First-principles data

Crystal & Space group & Method & Heat of formation [eV per atom] \\
\hline
Na2B29 & Imm2 & r2SCAN meta-GGA & -0.02 \\
LaAu5Ga2Sn & P4/mmm & r2SCAN meta-GGA & -0.44 \\